Simulation summary

r²SCAN+rVV10 run on LaNaSb2 in P-62m finished: energy of formation = -0.86 eV/atom
a learned potential, Reuss's bound at 300 K, on a structure that the potential relaxed and DFT didn't run on Ni2LiH3 in C2/c finished: Reuss bulk modulus at 300 K by a learned potential = 97.3 GPa
DFT-HSE06 run on Ba2NaIO6 in Fm-3m finished: calculated band gap = 4.45 eV
DFT-PBE run on CuOs3Ta6 in P4/mmm finished: net moment = 0.00 μB/atom
r²SCANh run on ZrBiLu2O4 in P4/mmm finished: net moment = 0.00 μB/atom
DFT-PBE run on Hf2Pd in I4/mmm finished: calculated band gap = 0.00 eV
DFT-r2SCAN run on Li2BeTeBr2 in P63mc finished: density = 3.55 g/cm³, energy above competing phases = 50 meV/atom, cohesive energy = 3.25 eV/atom
r²SCAN+U run on NiK3F6 in C2/m finished: calculated least direct gap = 1.56 eV